Simulation summary

At the PET-OMat-S (machine-learned potential) level, o-MAX AlMo2TiC2 shows a formation energy of -0.50 eV/atom.
According to PET-OMat-S (machine-learned potential), tetragonal MnTaTi (#107) has a shear modulus (Hill average) of 70.32 GPa, a Young's modulus (Hill average) of 186.4 GPa, an elastic constant C11 of 330.1 GPa, an elastic constant C12 of 103.8 GPa, an elastic constant C13 of 113.1 GPa and an elastic constant C33 of 282.3 GPa.
At the r2SCAN meta-GGA level, Ti2Nb3N5 (C2/m) shows a volume of 10.2 Å³/atom.
At the MS2 level, trigonal Zn2SrSb2O8 (#147) shows a volume of 17.2 Å³/atom.
At the HSE06 hybrid DFT level, cubic AgPdSc2 (#225) shows a density of states within about 0.2 eV of the Fermi level of 0.591 states/eV per atom and a mean Fermi velocity of 6.560 10⁵ m/s.
At the r2SCAN meta-GGA level, a neutral vacant iron site in orthorhombic Al2FeMn (#63) (32-atom supercell, referenced to the pure elements) (remark: doubtful) shows a formation energy of 0.17 eV.
According to MACE-MPA-0 (machine-learned potential), tetragonal AlIn2Sc5 (#139) (remark: doubtful: it relaxed to a cell whose proportions differ from the given one's by over 8%) has a volume of 22.5 Å³/atom.
According to r2SCAN meta-GGA, GeS2 (I-42d) has a lattice constant a of 5.665 Å and a lattice constant c of 9.031 Å. In the lab, it shows a = 5.48, c = 9.14 Å (II).
According to DFT (PBEsol), rhombohedral Cu3Ni (#166) has a volume of 11.0 Å³/atom.
At the r²SCAN+D3(BJ) level, a two-dimensional structure of monoclinic SnKFBr2 (#11) (2-layer slab) shows a cleavage energy of 0.26 J/m2.
At the PET-MAD-S 1.6 (machine-learned potential) level, a (1 0 0) slab of monoclinic InZr3C (#12) (9.7 Å thick film) shows a surface energy of 1.60 J/m2.
At the PBEsol+DMFT level, trigonal VHfS4 (#164) shows a largest lasting moment of a d shell in the paramagnet of 0.872 μB and a largest instantaneous moment of a d shell of 1.905 μB.
At the DFT-LDA level, a (11-20) slab of trigonal SnYCsCl6 (#149) (10.8 Å thick film) shows a theoretical band gap of 3.66 eV.
According to DFT (PBEsol), a neutral Na vacancy (site 1 of 2) in Na2MnSnSe4 (P-4) (32-atom cell) has a net spin moment of the cell of 1 μB and a largest spin moment on one atom of 4.145 μB.
According to r2SCAN meta-GGA, a (10-10) slab of hexagonal AlCu5 (#189) (7.6 Å thick film) has a surface energy of 1.81 J/m2.
According to optB88-vdW, rhombohedral Zr2Be17 (#166) has a density of states within about 0.4 eV of the Fermi level of 0.165 states/eV per atom.